Calculated properties

Compound & Symmetry & Theory & Remark & Energy of mixing from Sc2CuAl and Sc2AgAl in the Fm-3m structure [meV/atom] \\
\hline
Al$_4$AgCu$_3$Sc$_8$ & Pm$\bar{3}$m, no. 221 & SevenNet-l3i5 (machine-learned potential) & doubtful: the cell and its end members may not have kept one structure & -0.033 \\